Calculated properties

We ran LAK on O on N's site in a stack of amorphous HfO2 between TiN(111) electrodes with 5.2 more O per nm² (1.1 Å inside the electrode from interface 1, at a site bonded to 6 Ti, 8.6×10¹³ per cm²) (remark: one site in one model; not checked against measurements) and found that its formation energy at the metal gate Fermi level, chemical potentials from O2 and N2 molecules is -1.30 eV.